DFT results

Ba4SrPt [Cmcm] by DFT-r2SCAN -> theoretical band gap with spin-orbit coupling 0.00 eV
Pd3PtSe8 [R-3m] by DFT-HSE06 -> theoretical band gap with spin-orbit coupling 0.00 eV
La3Sb2As [Immm] by DFT-HSE06 -> theoretical band gap with spin-orbit coupling 0.00 eV
Rh7Sn3 [C2/m] by DFT-r2SCAN -> theoretical band gap with spin-orbit coupling 0.00 eV